Calculated properties

trigonal Sr3Mg2Ag2Sb4 (space group P-3m1), cell parameters taken from Sr3Mg2Ag2As4 by PET-MAD-S 1.6 (machine-learned potential) => elastic stiffness coefficient c44 45.62 GPa, Poisson's ratio (Voigt–Reuss–Hill average) 0.291, longitudinal wave velocity of the polycrystalline aggregate 4.723 km/s, polycrystalline shear wave velocity 2.564 km/s, Debye characteristic temperature from elastic data 291.2 K
rhombohedral In2Ga3Al2P7 (space group R3m) by MACE-MPA-0 (machine-learned potential) => Hill-averaged shear modulus G_H 38.33 GPa, E_VRH 98.91 GPa, elastic stiffness coefficient c11 135.7 GPa, elastic stiffness coefficient c12 53.91 GPa, elastic stiffness coefficient c13 45.24 GPa, elastic stiffness coefficient c33 147.0 GPa
triclinic C4H5BrN2O (space group P-1), 2 GPa by HISS => computed E_g (direct) 5.263 eV
Ni3Cu2 (space group R-3m) by LDA => magnetic moment per atom 0.27 μ_B/atom